Compound  Symmetry  Method  Remark  Magnetic moment [μB/atom]
Ni5GaAl2  Cmmm  r2SCAN meta-GGA  -  0.00
UMn intermetallic  Fd-3m, no. 227  r2SCAN meta-GGA  -  0.49
CaCd15Zn8Se16S8  P1, no. 1  HSEsol  -  0.00
RbAs3O8  C2/c, no. 15  HSE06 hybrid DFT  -  0.00
Ge2Te3  P-31m, no. 162  r2SCAN+D4  -  0.00
praseodymium indium sulfide PrInS2  R-3m, no. 166  r2SCAN+rVV10  4f moments left out  0.00
LiPd6Pb  P63/mmc  r2SCAN meta-GGA  -  0.00
Cu2ZnSiSe4  Pmn21, no. 31  HSE06 hybrid DFT  -  0.00